Computed values

According to HSE06 hybrid DFT, interstitial F in ferroelectric NbLiO3 (R3c) (remark: this charge state isn't settled) has a nearest-neighbour F–Li distance, charge state +7 of 1.94 angstrom, a nearest-neighbour F–Li distance, charge state +6 of 1.91 angstrom, a nearest-neighbour F–Li distance, charge state -1 of 1.84 angstrom and a nearest-neighbour F–Li distance, charge state -3 of 1.84 angstrom.